First-principles data

Compound & Method & Remark & Upper-terrace diffusion barrier (hopping) [eV] & Diffusion barrier for hopping along the lower step edge [eV] & Energy barrier for an adatom at the upper step edge to hop down to the lower terrace [eV] & Ehrlich-Schwoebel (ES) barrier, hopping mechanism, as descent saddle minus terrace saddle [eV] & Downhill exchange barrier at the step, from the upper edge [eV] & ES barrier for descent by exchange, E_saddle(step) − E_saddle(terrace) [eV] \\
\hline
isolated Mo adatom at a close-packed step edge of Cu(100) & PBEsol & the same calculation in r2SCAN+rVV10 missed its lab check on barriers; the adatom is metastable, as it's lower once it enters or rearranges the surface & 0.593 & 0.361 & 1.068 & 0.553 & 0.400 & -0.115 \\